DFT results

| Crystal | Symmetry | Case | Method | Remark | Result | experiment |
|---|---|---|---|---|---|---|
| trigonal Pt2TiS2Se4 | P-3m1, no. 164 | +1% biaxial strain parallel to (0001) | DFT-LDA | - | density of states N(E) averaged over approximately EF ± 0.2 eV 0.326 states/eV per atom | - |
| cubic AgTi | Pm-3m, no. 221 | cell parameters taken from TiRu | HSE06 hybrid DFT | - | density of states N(E) averaged over approximately EF ± 0.2 eV 0.476 states/eV per atom; spin polarization around the Fermi energy 0.04 %; C11 243.6 GPa; C12 289.1 GPa; C44 123.1 GPa; highest spin magnetic moment among all atomic sites 0.838 μ_B | - |
| orthorhombic Sn8PtNi | C222, no. 21 | - | LAK | - | density of states N(E) averaged over approximately EF ± 0.2 eV 0.353 states/eV per atom | - |
| orthorhombic WNb3CN2 | Imm2, no. 44 | - | DFT (PBEsol) | - | density of states N(E) averaged over approximately EF ± 0.2 eV 0.364 states/eV per atom | - |
| Sr2AgAuBi2 | P-4m2 | +1% uniaxial strain along [100] | v2-sregTM | - | density of states N(E) averaged over approximately EF ± 0.2 eV 0.084 states/eV per atom | - |
| Ti2Ni4CdGa | P4/mmm | - | DFT (PBEsol) | - | density of states N(E) averaged over approximately EF ± 0.2 eV 1.011 states/eV per atom; Hill-averaged shear modulus GH 40.23 GPa; VRH-averaged elastic modulus E 111.6 GPa; C11 242.8 GPa; C12 111.4 GPa; C13 153.6 GPa | - |
| tetragonal ZrS (zirconium monosulfide) | P4/nmm, no. 129 | +3% biaxial strain parallel to (110) | r2SCAN meta-GGA | - | density of states N(E) averaged over approximately EF ± 0.2 eV 0.670 states/eV per atom; mean Fermi speed 4.490 10⁵ m/s; elastic strain energy 24.93 meV per atom; mean in-plane stress (negative in compression) 6.808 GPa | - |
| rhombohedral V3Sb2 | R-3m, no. 166 | - | r2SCAN+SOC | - | density of states N(E) averaged over approximately EF ± 0.2 eV 0.795 states/eV per atom | - |
| monoclinic Ru2YLaCSi2 | Cm, no. 8 | - | DFT (PBEsol) | - | density of states N(E) averaged over approximately EF ± 0.2 eV 0.445 states/eV per atom | - |
| trigonal Sn2TiSc3N2 | P3m1, no. 156 | -0.8% biaxial strain parallel to (0001) | mBEEF | - | density of states N(E) averaged over approximately EF ± 0.2 eV 0.378 states/eV per atom | - |
| trigonal Sn4InAg2Au | P-3m1, no. 164 | - | HSE06 hybrid DFT | - | density of states N(E) averaged over approximately EF ± 0.2 eV 0.401 states/eV per atom | - |
| hexagonal PdFeS2 | P-6m2, no. 187 | uniaxial strain ∥ [0001]: -3% | r2SCAN meta-GGA | - | density of states N(E) averaged over approximately EF ± 0.2 eV 0.511 states/eV per atom; mean Fermi speed 3.977 10⁵ m/s; spin polarization around the Fermi energy 24.74 %; highest spin magnetic moment among all atomic sites 2.522 μ_B | - |
| orthorhombic In2SnGeP4 | Fmm2, no. 42 | +1.5% biaxial strain parallel to (001) | DFT-LDA | - | density of states N(E) averaged over approximately EF ± 0.2 eV 0.119 states/eV per atom | - |
| D022 Pt3V | I4/mmm, no. 139 | uniaxial strain ∥ [001]: -2% | DFT (PBEsol) | - | density of states N(E) averaged over approximately EF ± 0.2 eV 0.952 states/eV per atom; mean Fermi speed 2.939 10⁵ m/s; spin polarization around the Fermi energy 20.63 %; highest spin magnetic moment among all atomic sites 0.329 μ_B; elastic strain energy 3.917 meV per atom; stress along the uniaxial loading direction (positive for tension) -4.304 GPa | unstrained Pt3V (phase not stated): ordered moment 1 μB (for V, 1.7 K, atomically ordered) |
| trigonal PtSnNbS6 | P3m1, no. 156 | +2.25% shear deformation between [1-100] and [11-20] | r2SCAN+rVV10 | - | density of states N(E) averaged over approximately EF ± 0.2 eV 0.256 states/eV per atom; elastic strain energy 1.956 meV per atom; τ 1.368 GPa | - |
| hexagonal Al2PtIrMg4 | P-6m2, no. 187 | at p = 6 GPa | r2SCAN meta-GGA | - | density of states N(E) averaged over approximately EF ± 0.2 eV 0.423 states/eV per atom | - |
| cubic TiCoRuNb | F-43m, no. 216 | - | LAK | not the ground state | density of states N(E) averaged over approximately EF ± 0.2 eV 0.443 states/eV per atom; mean Fermi speed 3.181 10⁵ m/s; spin polarization around the Fermi energy 40.24 %; highest spin magnetic moment among all atomic sites 1.796 μ_B | - |
| CaPdP | P63/mmc | +2% biaxial strain in the (10-10) plane | WC | - | density of states N(E) averaged over approximately EF ± 0.2 eV 0.598 states/eV per atom | - |
| rhombohedral Cd5S3SeTe | R3m, no. 160 | at p = 8 GPa | HSE06 hybrid DFT | - | density of states N(E) averaged over approximately EF ± 0.2 eV 0.074 states/eV per atom | - |
| tetragonal CoIr2W | I4/mmm, no. 139 | - | WC | - | density of states N(E) averaged over approximately EF ± 0.2 eV 0.785 states/eV per atom; mean Fermi speed 3.814 10⁵ m/s; spin polarization around the Fermi energy -12.73 %; highest spin magnetic moment among all atomic sites 1.246 μ_B | - |
| trigonal InBAs2 | P3m1, no. 156 | - | r2SCAN meta-GGA | - | density of states N(E) averaged over approximately EF ± 0.2 eV 0.118 states/eV per atom | - |
| orthorhombic CuSnCd2Se4 | Imm2, no. 44 | - | HSE06 hybrid DFT | - | density of states N(E) averaged over approximately EF ± 0.2 eV 0.192 states/eV per atom | - |
| hexagonal Al3Pd2Hf3 | P-62m, no. 189 | uniaxial strain ∥ [1-100]: -2% | r2SCAN-L | - | density of states N(E) averaged over approximately EF ± 0.2 eV 0.557 states/eV per atom; elastic strain energy 1.780 meV per atom; stress along the uniaxial loading direction (positive for tension) -1.768 GPa | - |
| orthorhombic PdCaS2O | Cmcm, no. 63 | - | HSE06 hybrid DFT | - | density of states N(E) averaged over approximately EF ± 0.2 eV 0.264 states/eV per atom | - |
| trigonal Ni2PtFe3 | P3m1, no. 156 | - | DFT-LDA | - | density of states N(E) averaged over approximately EF ± 0.2 eV 1.459 states/eV per atom; spin polarization around the Fermi energy -41.18 %; highest spin magnetic moment among all atomic sites 2.566 μ_B; orbital moment m_orb of the most strongly magnetic element 0.076 μ_B | - |
| monoclinic Co3Fe2Ge | C2/m, no. 12 | - | HSE06 hybrid DFT | - | density of states N(E) averaged over approximately EF ± 0.2 eV 0.308 states/eV per atom; spin polarization around the Fermi energy -27.88 %; highest spin magnetic moment among all atomic sites 3.208 μ_B | - |
| monoclinic Al5PtCo2Ir2 | C2/m, no. 12 | - | DFT (PBEsol) | - | density of states N(E) averaged over approximately EF ± 0.2 eV 0.316 states/eV per atom | - |
| W2GaC | R3m | - | r2SCAN meta-GGA | - | density of states N(E) averaged over approximately EF ± 0.2 eV 0.596 states/eV per atom; mean Fermi speed 4.432 10⁵ m/s; Hill-averaged shear modulus GH 80.83 GPa; VRH-averaged elastic modulus E 214.5 GPa; C11 290.5 GPa; C12 103.8 GPa | - |
| monoclinic Fe2S3 (ferric sulfide) | C2/m, no. 12 | - | r2SCAN meta-GGA | - | density of states N(E) averaged over approximately EF ± 0.2 eV 0.597 states/eV per atom; spin polarization around the Fermi energy -66.28 %; highest spin magnetic moment among all atomic sites 3.290 μ_B | - |
| monoclinic CoY3Te | P21/m, no. 11 | +3% shear deformation between [010] and [100] | vdW-DF-C09 | - | density of states N(E) averaged over approximately EF ± 0.2 eV 0.755 states/eV per atom | - |
| tetragonal Pd2Pt5Cd | I4/mmm, no. 139 | +3.6% shear deformation between [001] and [100] | TASK | - | density of states N(E) averaged over approximately EF ± 0.2 eV 1.056 states/eV per atom | - |
| cubic IrTa | Pm-3m, no. 221 | - | vdW-DF-cx | - | density of states N(E) averaged over approximately EF ± 0.2 eV 1.334 states/eV per atom; mean Fermi speed 4.808 10⁵ m/s | - |